First-principles data

| Formula | Space group | Method | Absorptive part of the interband relative permittivity at 3 eV | Absorptive part of the interband relative permittivity at 5 eV |
|---|---|---|---|---|
| Pd₂CuZn₃Ga₃ | P6̄2m | r²SCAN | 12 | 7.7 |